DFT results

- gas-phase dissociative ionization e⁻ + SiF3(dmp) → SiF2(dmp)⁺ + F + 2 e⁻, dmp: 3-dimethylaminopropyl: PBE0-D3(BJ)//ωB97X-D3(BJ) (remark: not checked against measurements) thermochemical threshold at 0 K 11.09 eV
- NiSi thermal ALD recipe (first pulse: Ni(TMEDA)Cl2, second pulse: SiH3Cl, substrate: Ni/Si-terminated NiSi(111)), doses: 10 Pa for 2 s then 100 Pa for 10 s, with 5 s purges, tmeda: tetramethylethylenediamine: a mean-field microkinetic model on rev-vdW-DF2 (worse than guessing on published processes) (remark: this model missed its lab check; growth from the precursor alone may be false; the model has no sink for the precursor's carbon, so any that stays limits growth; some by-products' volatility is assumed; no growth of NiSi; that may be false, as this functional puts deposition too far uphill) net Ni atom uptake per ALD cycle at 100 °C 0.00 atoms/nm², net Si atom uptake per ALD cycle at 100 °C 0.00 atoms/nm²
- ZrO2 (space group P42/nmc), tetragonal structure, in tension along [001], other stresses relaxed: RPBE (remark: not checked against measurements; in r2SCAN an instability sets in before the peak) ε_eng at peak tensile stress 15 %
- oxygen vacancy (V_O) in amorphous indium gallium zinc oxide with In:Ga:Zn = 1:1:2, 162-atom model no. 3, E_F = E_CBM, chemical potential from ½O2: HSE06 (relaxed in HSE06) (remark: a learned potential made the glass; not checked against measurements) formation energy at the most stable site in charge state +2 2.08 eV, formation energy at the most stable site in charge state 0 2.47 eV